Computed values

formula, case, theory, remark, result
gas-phase dissociative ionization e⁻ + ZrH(vinyl)3 → Zr(vinyl)3⁺ (rearranged) + H + 2 e⁻, -, B2GP-PLYP-D3(BJ)//ωB97X-D3(BJ), not checked against measurements, 0 K thermochemical threshold energy 8.69 eV
bulk GaSb (F-43m) in which 3.12% of the gallium sites are occupied by germanium (impurity density 5.5×10²⁰ cm⁻³), "neutral dopant repeated periodically, cell clamped at the dopant-free r2SCAN+rVV10 lattice, SO coupling ignored", TASK on r2SCAN geometries, not checked against measurements; the sampled k-points may miss some valleys, EF − E_CBM of the pure host at equal electron concentration with a homogeneous compensating background charge 0.540 eV
amorphous InGaZnO_x (In/Ga/Zn molar ratio 2/1/2), "In atom (bonded to 5 O; 3.96 Å from the defect) at an O vacancy holding one H (charge +1; as H on metal; the missing O was bonded to 2 In and 1 Ga; nearest metals In at 2.0 Å, Ga at 2.0 Å, In at 2.1 Å, Ga at 3.2 Å and Zn at 3.6 Å)", r2SCAN meta-GGA, "such values missed their lab check, which had only other elements; a learned potential made the glass; includes a lasting rearrangement of the glass; the sign means little, as η is near 1", quadrupole coupling constant C_Q of ¹¹⁵In -150 MHz; quadrupolar asymmetry parameter ηQ 0.90
dissociation of adsorbed SiCl4 into SiCl3* and Cl* on Si-terminated NiSi2(111) bearing 1.7 PF3 per nm², surface cell area 1.15 nm², rev-vdW-DF2, "this method missed its lab check on clean surfaces' barriers; only an estimate, as no saddle converged", "activation barrier relative to the adsorbed reactant 0.47 eV; transition-state energy relative to that on the clean surface, both referenced to the gas phase -0.20 eV"